* cobalt in Fm-3m, isolated 1.21 nm thick (100) slab, 7 monolayers, 300 K, transport along [011]: r2SCAN on rescaled PBEsol geometries (remark: not checked against measurements) ballistic conductance divided by width (G_b/W) 19.9 G₀/nm, ballistic conductance per unit area 1.25 ×10¹⁵ S/m², ballistic conductance per unit area relative to bulk 0.964, conductivity ratio σ/σ_bulk assuming equal, constant relaxation times 0.924, majority-spin ballistic conductance fraction G_maj/(G_maj + G_min) 46 %
* reaction Ir(acac)3(g) + 3/2 SiH4(g) → Ir(s) + 3/2 SiH3OC(CH3)(CHC(CH3)(O))(g) + 3/2 Hacac(g), Hacac: acetylacetone (enol), acac: acetylacetonate: RPBE//rev-vdW-DF2 (remark: this method missed its lab check, putting depositions too far uphill) ΔE_rxn (electronic) -1.73 eV, Δ_rG at 200 °C, p_i = 1 bar for every gas -2.43 eV, Δ_rG at 300 °C, p_i = 1 bar for every gas -2.59 eV, Δ_rG at 400 °C, p_i = 1 bar for every gas -2.75 eV
* Pt5InAs in P4/mmm, r2SCAN-relaxed structure: r2SCAN + SOC ballistic-limit conductance per cross-sectional area, current crossing the (001) plane 0.207 ×10¹⁵ S/m², ballistic-limit conductance per cross-sectional area, current crossing the (100) plane 0.154 ×10¹⁵ S/m², ballistic-limit conductance per cross-sectional area, current crossing the (110) plane 0.157 ×10¹⁵ S/m², ballistic-limit conductance per cross-sectional area, current crossing the (101) plane 0.171 ×10¹⁵ S/m², ballistic-limit conductance per cross-sectional area, current crossing the (111) plane 0.163 ×10¹⁵ S/m²
* the reaction SiCl3I* → SiCl2I* + Cl* on Si-terminated hexagonal MoSi2(10-11): rev-vdW-DF2 (remark: this method missed its lab check; the surface itself rearranges) E_TS − E_IS, with the adsorbed reactant as initial state 0.83 eV, saddle-point energy with respect to the gaseous reactant 0.29 eV
* beta-Ga2O3 in C2/m, Si on Ga's site next to interstitial O, charge +1, on the Ga site with 4 O at 1.84 to 1.87 Å and the O site with 3 Ga at 1.84 to 1.94 Å, atom: O with 1 O at 1.44 Å and 2 Ga at 1.93 Å, bonded to the defect's own O: r2SCAN ground-state partial charge on oxygen from Bader analysis -0.71 e, Bader charge difference Δq of O (defective minus pristine crystal) 0.59 e
* monoclinic HfO2 (P21/c) alloyed with Sn at 6.25% of the metal sites, zero stress, one Hf30Sn2O64 special quasirandom structure (SQS): PBEsol (remark: not checked against measurements) calculated energy band gap (counting any defect levels) 3.58 eV
* Ti-substituted Pca2₁ Hf0.5Zr0.5O2, 6.25% of cation sites, (111) film with ε_xx = ε_yy = -2% in the film plane, one Hf15Zr15Ti2O64 SQS supercell, homogeneous reversal, former spacer layers carrying the polarization afterwards and former polar layers acting as spacers: PBEsol (remark: not checked against measurements) polarisation switching barrier 45.1 meV per formula unit, ΔE(reversed − initial), same dopant site occupancy -0.2 meV per formula unit, P_s = ΔP/2 along the c axis 59.3 μC/cm2
* wurtzite Zn0.67Mg0.33O with Sr on 4.17% of the cation sites, stress-free, one quasi-random Zn30Mg16Sr2O48 cell: r2SCAN+rVV10 ECN of O 3.9, average length of bonds to O 1.975 Å
* hydroxylated monoclinic HfO2(-111), with 2.3 terminal OH and 2.3 bridging OH per nm², Br atom (in Br3Hf; bonded to Hf, and to Hf of the surface; one of 2 alike) of reacted HfBr4 (split into Br3Hf (on Hf and O) and Br (on Hf)), coverage 0.76 per nm²: HSE06 ΔSCF on r2SCAN+rVV10 geometries (remark: its lab check passed, but had no case like this; other products may be lower) Br 3d5/2 core ionization energy (relative to the vacuum level of the surface with no adsorbate, calibrated using one experimental peak) 74.24 eV
* AlH(Me-amd) adsorbed on Al/Co-terminated CoAl(110), Me-amd: N,N'-dimethylacetamidinate: rev-vdW-DF2 Bader charge on the adsorbate (net) 0.75 e, ΔΦ (after minus before adsorption) at one adsorbate per 0.91 nm² -1.65 eV, highest unscaled harmonic adsorbate frequency ω_max 3057 cm⁻¹
* wet-etch step in which aqueous OH⁻ breaks the Si-H bond of the silicon model cluster Si(SiH3)F2-H, associative attack at 1 molar etchant, with 3 more water molecules included explicitly: ωB97M-V/C-PCM//B3LYP-D4 (remark: this method missed its lab check; the change with temperature is unreliable) log₁₀(k_TST/s⁻¹) per bond (80 °C, [etchant] = 1 M) 1.8
* alpha-quartz silica, nitrogen–fluorine complex (N_O–F_i), defect charge of 0: r2SCAN (remark: such values missed their lab check) initial-state ΔE_B(O 1s) w.r.t. perfect crystal (one atom at r = 3.2 Å from defect center, 2nd highest value of 3 site types at this r) 0.01 eV, initial-state O 1s BE shift vs. pristine bulk (one atom at 3.2 Å from the defect center, highest-valued of 3 distinct environments there) 0.18 eV, initial-state shift in O 1s core-electron binding energy (ΔCEBE) from its perfect-crystal value, for a single atom 4.9 Å from the defect center -0.11 eV
* amorphous Ga-Zn oxide (Ga:Zn = 2:1), O atom (bonded to 3 Ga at 1.82 to 2.06 Å), defect-free, quenched sample 1: HSE06 on r2SCAN geometries (remark: such values missed their lab check; a learned potential made the glass) electric quadrupole coupling constant C_Q of the O-17 nucleus 5.54 MHz
* surface reaction C2H5_ads → CH3_ads + CH2_ads at the Al/Rh-terminated (110) surface of RhAl: rev-vdW-DF2 (remark: this method missed its lab check) E_TS − E_IS, with the adsorbed reactant as initial state 1.31 eV
* cation-codoped polar orthorhombic HfO2 containing Y (6.25% of cation sites) and Ta (6.25% of cation sites), zero stress, one Hf28Y2Ta2O64 special quasirandom structure (SQS): r2SCAN (remark: not checked against measurements) K_VRH 215 GPa, polycrystalline shear modulus in the Hill approximation 114 GPa
* methyl-terminated OSG (SiCOH) with Me/Si = 1.0 (Si22C22O33H66 cell), one H2O molecule: r2SCAN+rVV10 (remark: not checked against measurements; the glass is a bond-switching model; in some cells a lower path may be missing) median percolation barrier for permeation through 5 glass cells, each measured from the free gas -0.14 eV, median ZPE-corrected permeation barrier over 5 cells, from the free gas to the highest point of the easiest path through the amorphous network -0.07 eV, migration barrier from the lowest-energy site to the highest saddle point on the most favorable path through the glass, median across 5 simulation cells 0.42 eV, E_top − E_site for diffusion, ZPE included (highest point of the easiest path through the glass above the lowest-energy site, 5-cell median) 0.42 eV
* cubic yttria, nitrogen-on-oxygen substitution (N_O): DD-RSH-CAM (remark: a further charge may be stable; this method missed its lab check) highest stable charge q 3 e, lowest thermodynamically stable charge state -1 e
* reaction MoBr2(CO)4(g) → MoBr2(CO)3(g) + CO(g): PBE0-D3(BJ)//ωB97X-D3(BJ) (remark: not checked against measurements; a ground state's spin is unsure) ΔE_diss(0 K) 1.14 eV
* the reaction CCHCCHCHCC* → CHCCHCHCC* + C* on Ru(10-11): optB88-vdW//rev-vdW-DF2 (remark: not checked against measurements) energy of reaction with all species adsorbed separately -0.55 eV
* 2H-WSe2:Ta (P63/mmc, 12.5% W-site substitution, [Ta] = 2.0×10²¹ cm⁻³), ordered uncharged dopants in a bulk layered crystal, r2SCAN+rVV10-optimized lattice of the undoped material, spin-orbit effects ignored: r2SCAN on r2SCAN+rVV10 geometries (remark: not checked against measurements) energy shift of the top of the valence band on doping, with the cores of the host atoms lined up 0.189 eV, band-unfolding weight of the VBM state 94 %, Ta contribution to the valence band maximum 10 %, ΔE_CBM (doped minus undoped, host cores aligned) 0.098 eV, conduction-band-edge spectral weight after doping 94 %, CBM weight on Ta 2.4 %
* H atom transfer from adsorbed CH3CHCH2 to the Al-terminated θ-CuAl2(001) surface, leaving CH3CCH2*: r2SCAN+rVV10//rev-vdW-DF2 (remark: the same calculation in rev-vdW-DF2 missed its lab check) E_TS − E_IS, with the adsorbed reactant as initial state 1.39 eV, saddle-point energy with respect to the gaseous reactant 0.08 eV
* β-Si3N4 in P63/m, vacancy of N, charge +2, spin 1/2, on the N site with 3 Si at a mean 1.73 Å, about Cs symmetry, nucleus: Si with 4 N at 1.72 to 1.76 Å, 2.96 Å from the atom with the most spin, mean of 4 alike: DD-PBE0 on HSE06 geometries (remark: this charge is never the stable one; the isotropic part lacks core polarization) Fermi-contact hyperfine coupling a for silicon-29 -5.38 MHz, b(²⁹Si) (A∥ = a + 2b) -0.36 MHz
* the gas-phase dissociative electron attachment e⁻ + BMe(AsH3) → B(AsH3)⁻ (as loosely held pieces) + CH3: r2SCAN-D4//ωB97X-D3(BJ) (remark: not checked against measurements; a ground state's spin is unsure) 0 K thermochemical limit for the reaction 2.34 eV
* three-Ga-backed N dangling-bond trap near the Al2O3-on-Al0.25Ga0.75N(0001) interface, 1.0 Å into the Al0.25Ga0.75N from interface 2, the N face, (000-1), of Al0.25Ga0.75N against Al2O3, total charge 0, reaction: N-H + H′2 → N-H′ + HH′: HISS + transition-state theory with a kT/h prefactor (remark: one path at one site in one model; more than one step, with one saddle converged; not checked against measurements) log₁₀ of the forward reaction rate (s⁻¹) including zero-point energy at 125 °C -13.1, log₁₀ of the forward reaction rate (s⁻¹) including zero-point energy at 400 °C -2.2, zero-point-corrected log10 of the reverse reaction rate in s⁻¹ at 125 °C -13.1, zero-point-corrected log10 of the reverse reaction rate in s⁻¹ at 400 °C -2.2